DFT results

Task: estimate the DFT-r2SCAN result for a Ga atom (with a share of the trapped electrons; neighbours O at 1.88, 1.90 and 1.92 Å; nearest metal Ga at 2.65 Å; 3.6 Å from the defect) at an O vacancy holding one H (charge -1; as H on metal; the missing O was bonded to 1 In and 2 Zn; nearest metals Zn at 1.9 Å, In at 2.2 Å, Zn at 2.4 Å, Ga at 3.0 Å and Zn at 3.5 Å) in amorphous InGaZnO4 (remark: not checked against measurements; a learned potential made the glass; metals trap two of the electrons, and in HSE06 such forms are almost never as stable as charge +1; without the cell's charged background, about 0.2 eV higher per unit of positive charge; with the core hole its sign may differ).
Answer: Ga 1s BE shift (initial state only) vs. mean Ga BE of the defect-free film -0.15 eV and initial-state contribution to the Ga 1s binding energy shift, referenced to the same atom with no defect present -0.16 eV

Task: estimate the DFT-r2SCAN result for a Ga atom (bonded to 5 O; 3.97 Å from the defect) at an O vacancy (charge 0; the missing O was bonded to 3 Ga; nearest metals Ga at 1.7 Å, Ga at 1.9 Å, Ga at 3.1 Å, Ga at 3.2 Å and Ga at 3.7 Å) in amorphous Ga2O3 (remark: not checked against measurements; a learned potential made the glass; includes a lasting rearrangement of the glass; with the core hole its sign may differ).
Answer: Ga 1s BE shift (initial state only) vs. mean Ga BE of the defect-free film -0.22 eV and initial-state contribution to the Ga 1s binding energy shift, referenced to the same atom with no defect present 0.05 eV